Simulation summary

Crystal; Symmetry; Theory; Mean distance from the Cu site to its 4 nearest neighbours [Å]
monoclinic MgCu2SnSSe3; Cm; DFT (r2SCAN); 2.395